isolated system of one neutral nickel atom and one neutral gallium atom, lowest-lying state found, unrestricted orbitals; scalar-relativistic r²SCAN; Nα − Nβ at R = 1.3 Å 1; Nα − Nβ at R = 1.4 Å 1; Nα − Nβ at R = 1.5 Å 1; Nα − Nβ at R = 1.6 Å 1; Nα − Nβ at R = 1.8 Å 1; Nα − Nβ at R = 2 Å 1
isolated system of one neutral helium atom and one neutral manganese atom, lowest-lying state found, unrestricted orbitals; scalar-relativistic r²SCAN (remark: spin-contaminated, so the true ground state's may differ); Nα − Nβ at R = 1.1 Å 3
isolated system of one neutral magnesium atom and one neutral niobium atom, lowest-lying state found, unrestricted orbitals; scalar-relativistic MP2 (remark: unlike r2SCAN's); Nα − Nβ at R = 1.4 Å 1; Nα − Nβ at R = 1.6 Å 1
isolated system of one neutral lithium atom and one neutral technetium atom, lowest-lying state found, unrestricted orbitals; scalar-relativistic r²SCAN; Nα − Nβ at R = 0.8 Å 2; Nα − Nβ at R = 0.9 Å 2; Nα − Nβ at R = 1 Å 2; Nα − Nβ at R = 1.1 Å 2; Nα − Nβ at R = 1.2 Å 2; Nα − Nβ at R = 1.4 Å 4